DFT results

r2SCAN gives Fe2Co7Al2B8 in Imm2 a ρ_calc of 6.86 g/cm³, an energy above the convex hull of competing phases of 31 meV per atom, an E_coh per atom of 5.51 eV per atom and an electronic density of states at the Fermi level N(E_F) of 0.31 per eV per atom.
r2SCAN predicts that Sc2AsSe in I41/amd has a ρ_calc of 4.95 g/cm³, an energy above the convex hull of competing phases of 8 meV per atom and an electronic density of states at the Fermi level N(E_F) of 0.41 per eV per atom.